Hf2AgIn (P4/mmm) by HISS → average DOS within approximately ±0.2 eV of the Fermi level 0.636 states/eV per atom, Fermi velocity averaged over the Fermi surface 4.600 10⁵ m/s, isotropic shear modulus μ (Hill approximation) 45.29 GPa, Hill-averaged Young's modulus 119.6 GPa, C11 150.2 GPa, C12 94.10 GPa
MoZn2Al (P4/mmm), +1.5% shear deformation between [100] and [001] by OFR2 → average DOS within approximately ±0.2 eV of the Fermi level 0.613 states/eV per atom, Fermi velocity averaged over the Fermi surface 3.476 10⁵ m/s, total energy per atom referenced to zero strain 1.076 meV/atom, shear stress σ_s 1.587 GPa
BaLaCoO4 (I4mm) by PBEsol+SOC → average DOS within approximately ±0.2 eV of the Fermi level 0.384 states/eV per atom, largest atomic spin magnetic moment 1.966 Bohr magnetons, magnitude of the largest atomic orbital magnetic moment 0.069 Bohr magnetons
rock-salt indium monoselenide, [001] axis strained by +3%, remaining dimensions unchanged by DFT-r2SCAN → average DOS within approximately ±0.2 eV of the Fermi level 0.452 states/eV per atom, Fermi velocity averaged over the Fermi surface 8.763 10⁵ m/s, total energy per atom referenced to zero strain 3.781 meV/atom, uniaxial stress (tension positive) 1.507 GPa
Ru3Al5 (Cmm2) by DFT (LDA) → average DOS within approximately ±0.2 eV of the Fermi level 0.308 states/eV per atom
BaZn4La (F-43m) by LAK → average DOS within approximately ±0.2 eV of the Fermi level 0.758 states/eV per atom
silver arsenide (Pmmn) by PBEsol+D3(BJ) → average DOS within approximately ±0.2 eV of the Fermi level 0.262 states/eV per atom
Mg4PdSn (I422) by rMS-RPBEl → average DOS within approximately ±0.2 eV of the Fermi level 0.418 states/eV per atom